## Ba8CuAu3 (R-3m)
r²SCAN+rVV10 results
computed electronic band gap: 0.00 eV

## ScCuSn (P-62m)
DFT (r2SCAN) results
computed electronic band gap: 0.00 eV

## InGaSn (Fmmm)
hybrid DFT (HSE06) results
computed electronic band gap: 0.00 eV

## Ca3Y3MnSe8 (R-3m)
r²SCAN+rVV10 results
computed electronic band gap: 0.00 eV